Computed values

- ordered In₀.₂₅Ga₀.₇₅P(112̄0) surface in P3m1, 4.0 Å film: PBE surface energy γ 0.47 J/m^2